Computed values

dissociative electron attachment to gas-phase RhCl₂(OH) forming OH⁻ and RhCl₂ / ωB97M-V//ωB97X-D3(BJ) (remark: not checked against measurements; a ground state's spin is unsure) / thermochemical threshold energy at 0 K: 0.39 eV
reaction IrFCl₃(g) + e⁻ → IrCl₃⁺(g) + F⁻(g) + e⁻ / PBE0-D3(BJ)//ωB97X-D3(BJ) (remark: not checked against measurements; a ground state's spin is unsure) / thermochemical threshold energy at 0 K: 9.33 eV
gas-phase dissociative electron attachment e⁻ + InMe2(NCO) → InMe2 + NCO⁻ / ωB97M-V//ωB97X-D3(BJ) (remark: not checked against measurements) / thermochemical threshold energy at 0 K: 0.70 eV
Ge(OH)₃ + F⁻ channel of DEA to gaseous GeF(OH)₃ / PBE0-D3(BJ)//ωB97X-D3(BJ) (remark: not checked against measurements) / thermochemical threshold energy at 0 K: 2.07 eV
dissociative electron attachment to gas-phase Mo(PF₃)₃ forming PF₃⁻ and Mo(PF₃)₂ / ωB97M-V//ωB97X-D3(BJ) (remark: not checked against measurements; a ground state's spin is unsure) / thermochemical threshold energy at 0 K: 2.86 eV
dissociative electron ionisation of an isolated HNO molecule into NH⁺, atomic oxygen and 2 outgoing electrons / CCSD(T)//ωB97X-D3(BJ) (remark: not checked against measurements; a ground state's spin is unsure; spin-contaminated) / thermochemical threshold energy at 0 K: 18.51 eV
the gas-phase dissociative electron attachment e⁻ + Si(NMe2)3(NEtMe) → Si(NMe2)2(NEtMe) + NMe2⁻ / B2GP-PLYP-D3(BJ)//ωB97X-D3(BJ) (remark: not checked against measurements) / thermochemical threshold energy at 0 K: 3.76 eV
gas-phase ion-pair formation e⁻ + Mo(CNMe) → Mo⁺ + CNMe⁻ (as loosely held pieces) + e⁻, CNMe: methyl isocyanide / ωB97M-V//ωB97X-D3(BJ) (remark: not checked against measurements; a ground state's spin is unsure) / thermochemical threshold energy at 0 K: 7.62 eV